Calculations on aqueous [VOF(OH)(H2O)3] (distorted octahedral, doublet) with B3LYP-D4/C-PCM with no outer waters yield a bond length from V to F of 1.902 Å, a bond length from V to oxo of 1.602 Å, a bond length from V to hydroxide of 1.901 Å, a shortest bond length from V to water of 2.082 Å and a longest bond length from V to water of 2.512 Å.